Simulation summary

monoclinic LiSbSe2 in Cm by PBEsol -> lowest Γ-point phonon frequency excluding acoustic modes (imaginary reported as negative) 40.69 cm-1
trigonal In5BN6 in P31m by LDA -> mean atomic volume 13 Å³ per atom